Crystal, Symmetry, Case, Functional, Remark, Result
Sc2GaAl3, Pmm2, -, DFT-r2SCAN, -, calculated band gap 0.00 eV
Y4O, Pm-3m, -, MACE-MPA-0 (machine-learned potential), -, shear modulus (Hill average) 41.40 GPa; Young's modulus (Hill average) 101.8 GPa; elastic constant C11 95.47 GPa; elastic constant C12 46.30 GPa; elastic constant C44 58.70 GPa; Poisson's ratio (Hill average) 0.229
Rh3CuIn4, P4/mmm, -, DFT-r2SCAN, -, volume 16.5 Å³ per atom
TiSiC2, P3m1, -, DFT-PBEsol, doubtful, mean electronic relative permittivity 14.01; long-wavelength refractive index (mean over directions) 3.743
Na2BeGeSe3S, P1, "(001) biaxial strain, ε = -0.75%", DFT-r2SCAN, -, calculated band gap 2.60 eV
V3B2, P4/mbm, -, SOGGA, -, density of states within about 0.2 eV of the Fermi level 0.364 states/eV per atom
TaNi6Cu, P-6m2, -, SCAN+rVV10, -, volume 11.1 Å³ per atom
Al2B, P63/mmc, -, rVV10, -, volume 15.7 Å³ per atom
TaPd2Ni, P4/mmm, -, PET-OMat-S (machine-learned potential), -, volume 14.6 Å³ per atom
SiSTe, R-3m, -0.75% biaxial strain in the (0001) plane, HSE06+D3(BJ), -, calculated band gap 0.00 eV
InGa3AlN5, R3m, -, DFT-r2SCAN, -, formation energy -0.66 eV per atom
BaAg2MoS4, I222, -, BLYP, not the ground state, calculated band gap 0.00 eV
SnSi3, Pmmn, lattice parameters set to GeSi3 values, DFT-r2SCAN, doubtful, lowest optical phonon at the zone centre (negative if imaginary) 45.30 cm⁻¹
Ta4W3Al, Pmmm, -, DFT-PBEsol, -, density of states within about 0.2 eV of the Fermi level 0.524 states/eV per atom; shear modulus (Hill average) 74.57 GPa; Young's modulus (Hill average) 202.4 GPa; Poisson's ratio (Hill average) 0.357; longitudinal speed of sound in a polycrystal 4.524 km/s; transverse speed of sound in a polycrystal 2.135 km/s
TaNbC2, P-6, -, PET-MAD-S 1.6 (machine-learned potential), -, elastic constant C44 143.9 GPa; Poisson's ratio (Hill average) 0.276; longitudinal speed of sound in a polycrystal 6.631 km/s; transverse speed of sound in a polycrystal 3.687 km/s; elastic Debye temperature 530.1 K
Pb3Zn2Te5, R3m, -, r2SCAN+rVV10, -, lowest optical phonon at the zone centre (negative if imaginary) 17.68 cm⁻¹